Within r²SCAN+rVV10, the reaction Hf* + F* + Zn(C2H5)2(g) → Hf(C2H5)* + ZnF(C2H5)(g) at a top Hf atom (originally bonded to 6 F) on HfF₄ (1̄11) surface (surface area of 1.78 nm² per cell) (remark: not checked against measurements) is found to have a reaction energy for uptake of the ligand of 1.04 eV.
The ligand transfer F* + AlCl(CH3)2 → Cl* + AlF(CH3)2, which hands Cl to the added Zr atom (originally bonded to 6 F; already with 1 Cl in place of as many F) on β-ZrF4(100) with one added ZrF4 unit (1.54 nm² cell) was studied in rev-vdW-DF2//r²SCAN+rVV10 (remark: not checked against measurements), where its reactant adsorption energy before reaction (negative means binding) equals -1.37 eV, its energy of the separated products relative to the separated reactants equals 0.26 eV, its ΔE_rxn (separated reactants → adsorbed products, before desorption) equals -1.18 eV, its desorption energy of the product molecule equals 1.44 eV and its reaction energy from the separated reactants to the separated products, in the surface's lowest form found equals 0.06 eV.
Interstitial H in cubic InP [F4̄3m] (charge 0, spin 1/2, about C3v symmetry, nucleus: In with 4 P at 2.54 to 2.57 Å and 1 H at 2.77 Å, 4.22 Å from the atom with the most spin, mean of 3 alike) was studied in DD-PBE0 on HSE06 geometries (remark: this charge is never the stable one; the isotropic part lacks core polarization), where its A_iso(¹¹⁵In) equals 199 MHz and its axial hyperfine parameter b for indium-115 (with A∥ = a + 2b) equals 5.24 MHz.
tetragonal (P4mm) PbZr₀.₅Ti₀.₅O₃(001) sandwiched between short-circuited Cr(001) electrodes (17 cation planes thick, ending in (Zr,Ti)O2, ordered alloy, bcc Cr strained to fit the film, abrupt single-domain model, planes counted from the interface that the polarization points away from) was studied in r²SCAN+rVV10 (remark: not checked against measurements), where its polar cation–anion offset (out of plane, cation plane no. 13) equals 0.34 Å, its polar cation–anion offset (out of plane, cation plane no. 14) equals 0.46 Å, its polar cation–anion offset (out of plane, cation plane no. 15) equals 0.34 Å, its polar cation–anion offset (out of plane, cation plane no. 16) equals 0.48 Å and its polar cation–anion offset (out of plane, cation plane no. 17) equals 0.22 Å.
An In atom (bonded to 5 O; 2.99 Å from the defect) at an O vacancy holding one H (charge +1; as H on metal; the missing O was bonded to 2 Ga and 1 Zn; nearest metals Ga at 1.7 Å, Ga at 1.7 Å, Zn at 2.6 Å, Ga at 3.5 Å and Zn at 3.5 Å) in non-crystalline In–Ga–Zn oxide with [In]:[Ga]:[Zn] = 2:3:1 was studied in LAK on r²SCAN geometries (remark: such values missed their lab check, which had only other elements; a learned potential made the glass; includes a lasting rearrangement of the glass), where its C_Q (e²qQ/h) of ¹¹⁵In equals 101 MHz.
Within r²SCAN molecular dynamics, the recoil ejection of H from the surface of fluorinated monoclinic HfO2(001), with 7.6 bridging F per nm², then modified (added HF: 0.9 per nm²) (PKA: H with 1 H–O bond to the surface, depth from topmost atom: 0.04 Å, E_PKA = 5.681 eV, direction: outward normal, cell: 1.06 nm², temperature: 0 K, one trajectory) is found to have an increase in potential energy at t = 1.79 fs of 2.46 eV, an increase in potential energy at t = 4.52 fs of 4.56 eV, an increase in potential energy at t = 9.25 fs of 5.24 eV and an increase in potential energy at t = 16.17 fs of 5.42 eV.
The etch step (*Ge)2(*SiH)Ge• + NF3(g) → (*Ge)2(*SiH)GeF + NF2(g) (the dangling bond taking F from NF3) on Si0.5Ge0.5(100)-(2×1), with one H on each dimer atom (1.22 nm² cell) was studied in rev-vdW-DF2//r²SCAN+rVV10 (remark: r2SCAN+rVV10 missed its lab check on barriers; one random arrangement of the alloy; semilocal DFT tends to lower or remove radicals' barriers), where its activation energy from the adsorbed state equals 0.06 eV, its transition-state energy relative to the separated reactants equals -0.10 eV, its transition-state energy relative to the adsorbed products equals 2.13 eV and its effective barrier (largest energy rise from an earlier to a later state along the pathway, including desorption) equals 0.16 eV.
Within DFT-r2SCAN, an O atom (bonded to 1 In and 2 Ga; 3.05 Å from the defect) at interstitial H (charge -1; as a hydroxyl; nearest metals Zn at 2.4 Å, Ga at 2.4 Å, In at 2.7 Å, Zn at 2.8 Å and Zn at 2.8 Å) in amorphous In-Ga-Zn oxide (In:Ga:Zn = 1:3:2) (remark: not checked against measurements; a learned potential made the glass; metals trap two of the electrons, and in HSE06 such forms are almost never as stable as charge +1; without the cell's charged background, about 0.2 eV higher per unit of positive charge; with the core hole its sign may differ) is found to have an initial-state O 1s core-level shift (CLS) from the mean O binding energy in the defect-free film of -0.24 eV and an initial-state chemical shift of the O 1s XPS binding energy from the same atom's defect-free value of -0.36 eV.
Within r²SCAN+rVV10, Re6/Ti(0001) (no chemical reaction with the support) (remark: this method missed its lab check; a larger cell may hold a lower, longer shape; the slab's magnetism may be an artefact) is found to have a heaped or upright form energy, taken relative to the flat-lying form of 1.31 eV.
Within rev-vdW-DF2, an ordered monolayer of the carboxylic acid C11H5F17O2 (R-COOH → RCOO* + H*, R = 1H,1H,2H,2H-perfluorodecyl, H* on a surface anion) on bare MgO(100) (3.79 molecules per nm², 2 per cell) (remark: this kind of calculation missed its lab check) is found to have a molecular layer thickness, taken as the vertical distance from the uncoated surface's top atom to the layer's top atom, H not counted of 15.5 Å.
Within HSE06 on r²SCAN geometries, an O atom (bonded to 2 In and 2 Zn; 3.79 Å from the defect) at an O vacancy holding two H (charge +2; as one H on metal and a hydroxyl; the missing O was bonded to 3 In and 1 Zn; nearest metals In at 2.0 Å, Zn at 2.3 Å, In at 2.4 Å, In at 2.8 Å and Zn at 2.8 Å) in non-crystalline In–Ga–Zn oxide with [In]:[Ga]:[Zn] = 2:1:3 (remark: such values missed their lab check; a learned potential made the glass) is found to have a C_Q(¹⁷O) of 3.53 MHz.
The band of the Si-O stretch of OH bonded to Hf and Si (one mode per cell) at the reacting site after the step Hf-O-H* + TiCl4 → Hf-O-TiCl3* + HCl (earlier: HfCl4 binds at O-H and loses Cl as HCl, then H2O replaces the grafted group's Cl with OH, releasing HCl (three times)) on α-cristobalite SiO2(101) with 4.9 single silanols per nm² (1.6 nm² cell) was studied in DFT-PBEsol (remark: not checked against measurements; the product may have lower forms; less sure, as it couples to atoms that were held), where its IR band intensity per simulation cell (electric field along the surface normal) equals 0.7 km/mol.
A substitutional Mg impurity at the Al site in AlGa₇As₈ [F4̄3m] (ordered phase of the alloy) was studied in r²SCAN with HSE06 band edges (remark: this method missed its lab check), where its highest stable charge q equals 0.00 e and its q_min (lowest stable charge state) equals -1 e.
Brittle cleavage parallel to the (101) crystallographic plane of Al₂Cu [I4/mcm] (C16 phase, cleavage between adjacent Al layers, interlayer spacing 1.20 Å) was studied in DFT-r2SCAN, where its unrelaxed E_sep (opening δ = 1.05 Å) equals 1.432 J m-2, its unrelaxed E_sep (opening δ = 1.4 Å) equals 1.805 J m-2, its unrelaxed E_sep (opening δ = 1.9 Å) equals 2.173 J m-2, its unrelaxed E_sep (opening δ = 2.6 Å) equals 2.406 J m-2, its unrelaxed E_sep (opening δ = 3.6 Å) equals 2.533 J m-2 and its unrelaxed cleavage energy at full separation equals 2.577 J m-2.
Within r²SCAN ΔSCF on HSE06 geometries, a Si atom (bonded to 4 Si at 2.34 to 2.56 Å; 2.1 Å from the defect's centre; 6.3 Å into the Si from the interface) at a Si vacancy (charge -2; 7.7 Å into the Si from the interface) in a stack of SiO2 on Si(001) under 1.5% biaxial compression (remark: atoms' shifts narrowly missed their lab check; one small model of the interface; the frozen core made Si's shifts 12% too large in test molecules) is found to have a Si 2p BE shift vs. the same atom without the defect of -0.97 eV.
polar orthorhombic HfO₂ with Ce substituting for 6.25% of the cations (Hf₃₀Ce₂O₆₄ SQS supercell, one configuration, matched to the polar phase's (001) plane at +1% biaxial strain, own lowest-energy orientation) was studied in r²SCAN+rVV10, where its volume per cation equals 33.92 Å³ and its σ_∥ (mean in-plane stress, tensile positive) equals 2.9 GPa.
Si on N's site next to Si on N's site in beta-Si3N4 [P63/m] (charge -1, spin 1/2, on the N site with 3 Si at a mean 1.73 Å and the N site with 3 Si at a mean 1.73 Å, about C1 symmetry, nucleus: Si with 4 Si at 2.17 to 2.25 Å, part of the defect, 2.17 Å from the atom with the most spin) was studied in r²SCAN on HSE06 geometries (remark: this charge is never the stable one), where its Voronoi atomic spin population ρ equals 0.034 electrons.
HfHCp(NH)Cl adsorbed on Hf/N-terminated HfN(100) was studied in RPBE//rev-vdW-DF2 (remark: the same calculation in rev-vdW-DF2 missed its lab check), where its formation energy (reference states: Hf(s), CH₄(g), HCl(g), NH₃(g), H₂(g)) equals 1.64 eV.
Within optB88-vdW//rev-vdW-DF2, the reaction N2H4* → NH2NH* + H* on Ir(111) precovered with 1.9 (Cp) per nm² (1.61 nm² cell) (remark: the same calculation in rev-vdW-DF2 missed its lab check on clean surfaces' barriers; the layer has a lower arrangement that the search missed; any barrier to entering the layer is left out) is found to have a transition-state energy relative to the gas-phase reactant of -0.51 eV.
Within RPBE at r²SCAN's lattice, a substitutional Na impurity at the In site in c-In₂O₃ (charge -2, S6 symmetry, local vibrational mode: the only one, 2-fold degenerate, in a phonon gap) (remark: its lab check passed, but had no case like this; may lie within the host's longitudinal optical band) is found to have a ν_harm of 287 cm⁻¹.
Within LAK with a full core hole on r²SCAN geometries, an O atom (neighbours Ga at 1.85 Å (which has 4 O), Zn at 2.07 Å (5 O), In at 2.12 Å (4 O); 3.01 Å from the defect) at an O vacancy (charge 0; the missing O was bonded to 3 In and 1 Ga; nearest metals Ga at 1.7 Å, In at 1.9 Å, In at 2.4 Å, In at 2.9 Å and In at 3.5 Å) in non-crystalline In–Ga–Zn oxide with [In]:[Ga]:[Zn] = 10:1:1 (spectral broadening 1 eV, measured ZnO peak used as the energy calibration standard) (remark: not checked against measurements; a learned potential made the glass) is found to have an O K-edge absorption cross section at the 1st of 4 peaks of 0.82 Mb, an O K-edge absorption cross section at the 2nd of 4 peaks of 0.95 Mb, an O K-edge absorption cross section at the 3rd of 4 peaks of 0.94 Mb and an O K-edge XAS intensity at the top of peak 4 of 4 (as a cross section) of 0.45 Mb.
An ordered monolayer of the carboxylic acid C19H38O2 (R-COOH → RCOO* + ½ H2, R = octadecyl) on clean θ-TaN(0001) slab terminated in Ta (3.84 × 10¹⁴ molecules/cm², 2 per cell) was studied in r²SCAN+rVV10 on rev-vdW-DF2 geometries (remark: not checked against measurements), where its bare-surface work function Φ_0 equals 5.24 eV.
Within B3LYP-D4/C-PCM with 12 explicit outer waters, aqueous [Ba(C3H2O4)(OH)(H2O)5]⁻ (dodecahedral, singlet, ligand bound by 2 carboxyl O; ligand, in any protonation state: malonate) (remark: a species may have a lower form) is found to have a d_av(Ba–O_carboxyl) of 2.877 Å, an average Ba–OH bond length of 2.711 Å, a d_avg(Ba–OH₂) of 2.870 Å, a number of solute–H···OH₂ hydrogen bonds to the outer waters of 7 and a count of accepted hydrogen bonds from outer-sphere water of 10.
Interstitial Ru in zircon (ZrSiO₄) was studied in r²SCAN with HSE06 band edges (remark: a lower state may be missing; less sure for a partly filled d or f shell; an unsure finite-size correction; a charge may not be stable; the host's gap may be too narrow), where its (+3/+4) transition level above the valence band equals 0.58 eV and its (+3/+4) transition level below the conduction band equals 5.86 eV.
the gas-phase dissociative ionization e⁻ + WOCl4(thf) → WOCl3(thf)⁺ + Cl + 2 e⁻ (thf: tetrahydrofuran) was studied in B2GP-PLYP-D3(BJ)//ωB97X-D3(BJ) (remark: not checked against measurements), where its thermochemical threshold at 0 K equals 9.97 eV.
Within DFT-PBEsol, Mg diffusion in bulk fcc Rh (remark: the same calculation in r2SCAN missed its lab check) is found to have a Q (formation + migration) of 3.92 eV.
Within LAK on r²SCAN geometries, an In atom (bonded to 6 O at 2.12 to 2.25 Å) (the lower in coupling of 2 such) in non-crystalline In–Ga–Zn oxide with [In]:[Ga]:[Zn] = 3:1:1 (quenched, defect-free, sample ID 7) (remark: such values missed their lab check, which had only other elements; a learned potential made the glass) is found to have a C_Q (e²qQ/h) of ¹¹⁵In of -157 MHz.
Within r²SCAN ΔSCF on r²SCAN+rVV10 geometries, an F atom (bonded to Pt of the surface; one of 2 alike) of reacted NF3 (split into FN (on Pt) and 2 × F (on Pt)) on bare Pt(111) (coverage 0.94 per nm²) (remark: its lab check passed, but had no case like this; other products may be lower) is found to have a F 1s core-level binding energy (CLBE, Fermi-level reference, aligned to one measured peak) of 681.33 eV.
Zn and Sn co-doped wurtzite AlN (8.33% and 8.33% of cation sites, respectively) (unstressed, one Al₄₀Zn₄Sn₄N₄₈ SQS, +P to −P along the lowest unconstrained path located, 48 f.u. switched) was studied in DFT-r2SCAN (remark: not checked against measurements), where its ΔE_sw (switching barrier) equals 89.5 meV per formula unit.
Within DFT-HSE06, a substitutional Si impurity at the Y site in bixbyite Y₂O₃ (on Y bonded to 6 O at 2.28 Å on average, magnetization 1 μB per cell at charge 0 and 0 μB per cell at charge -1, not the lowest-energy form at charge -1) (remark: one charge is never the lowest (negative U); a lower electronic state was found; such values missed their lab check) is found to have a relaxation energy in charge state 0, from the equilibrium geometry of charge state -1 of 0.92 eV, a Huang–Rhys factor on the q = 0 potential energy surface, starting from the q = -1 structure of 26, an effective phonon frequency ħΩ for charge state 0 in the 0/-1 configuration coordinate diagram of 29 meV, a relaxation energy in charge state -1, from the equilibrium geometry of charge state 0 of 0.71 eV, a Huang–Rhys factor on the q = -1 potential energy surface, starting from the q = 0 structure of 19 and an effective phonon frequency ħΩ for charge state -1 in the 0/-1 configuration coordinate diagram of 27 meV.
Within optB86b-vdW on r²SCAN geometries, Co migration by the vacancy mechanism in Ag [Fm-3m] (on Ag's site, paired with a vacancy of Ag) (remark: the same calculation in r2SCAN missed its lab check on differences between solutes) is found to have a diffusion activation energy at the equilibrium vacancy concentration of 1.69 eV and an activation energy of diffusion at a fixed vacancy concentration of 0.75 eV.
aluminum on the gallium site near the interface of a-Al₂O₃ on a-InGaZnO₄ (4.0 Å into the amorphous InGaZnO4 from interface 1, at a site bonded to 4 O, Fermi level at the VBM of amorphous InGaZnO4, against fcc Al and α-Ga) was studied in DFT-HSE06 (remark: one site in one model; a hybrid's energy for a metal is a doubtful reference; not checked against measurements), where its formation energy (q = 0) equals -2.72 eV.